Calculated properties

[MS2] B1 magnesium monoxide: calculated lowest direct band-gap energy E_dir = 4.847 eV; vs expt.: band gap 7.8 eV (magnesia)
[vdW-DF-cx] rock-salt HfN (Fm-3m), O substituting for N, 1 in 16 (remark: doubtful: it includes the strain energy of another functional's geometry): substitution energy E_sub = -0.64 eV
[PBE] BaSnO2 (P21/c), (010) surface, 16.4 Å film: surface energy per unit area = 0.28 J m⁻²
[PBE] Ni2GeSi (Pmn21), (100) surface, 10.2 Å film: electron work function = 4.67 eV
[HSE06@PBE] BiAlO3 (C2/m), (100) surface, 11.8 Å film: conduction band minimum below the vacuum level = 3.24 eV
[LDA] Ge₂SbGaTe₅ (P3m1, trigonal), neutral antisite Ge on the Sb sublattice (GeSb), supercell of 36 atoms: mean density of states in a window of roughly ±0.4 eV centred on E_F = 0.361 states/eV per atom
[LDA] manganese ditelluride, (001) film, about 8 Å thick, with tin in place of the outermost manganese: mean density of states in a window of roughly ±0.2 eV centred on E_F = 0.508 states/eV per atom, spin polarisation near the Fermi level = 16.34 %, largest atomic spin magnetic moment = 3.489 μ_B
[PBEsol] Sc₃AlN₄ (P2₁/m, monoclinic), (010)-oriented surface, 6.2 Å thick: mean distance to the closest neighbouring atom = 1.992 angstrom, film thickness t from the outermost nuclear positions = 4.674 angstrom, closest atom–atom distance = 1.883 angstrom
[PBE+D3(BJ)] CsK₃ (P4/mmm, tetragonal), (110)-oriented surface, 15.1 Å thick: electron work function = 2.28 eV
[WC] Li₃Ga₂AlS₃O₃ (P1, triclinic): heat of formation = -1.64 eV/atom
[LDA+SOC] MoSeS (Pm), sheet, 1 layer: IP = 5.73 eV
[PBEsol] Al₂PSb (P3m1, trigonal): a-axis length = 4.095 angstrom, unit cell dimension c = 6.772 angstrom
[r2SCAN] BiCrS₂Br₂ (Pmm2, orthorhombic), sheet, 2-layer stack: calculated band-gap energy = 0.00 eV
[r2SCAN] Bi₂OS₂ (P4/nmm, tetragonal), sheet, 2-layer stack: IP = 5.12 eV
[r2SCAN] half-Heusler yttrium platinum antimonide, (110)-oriented surface, 6.9 Å thick (remark: doubtful): electron work function = 3.67 eV
[revPBE+D3] Ga4Al4As3Sb5 (P1), Hg substituting for Ga (site 1 of 4), 1 in 8 (remark: doubtful: it includes the strain energy of another functional's geometry): substitution energy E_sub = 0.80 eV